First-principles data

NaTl3Br4 [Cmmm], +1% uniaxial strain along [010]
functional: r2SCAN0+SOC
calculated electronic band gap: 3.29 eV